formula & symmetry & case & method & remark & electron affinity [eV] \\
\hline
Zn2CdS3 & Cmc21 & (110) surface, 11.7 Å film & LDA & - & 4.17 \\
ScInZnSe3 (110) & Cmcm, #63 & 7.5 Å film & GGA-PBEsol & - & 3.60 \\
Ag2TlAsS4 (100) & I222, #23 & 10.0 Å film & v2-sregTM & doubtful: the cells may differ in a second way, such as a distortion that only some of them made, so their differences needn't come from the stated change & 4.14 \\
Rb2BaSn2Se4 & C2/m & (100) surface, 8.1 Å film & r²SCAN & - & 3.16 \\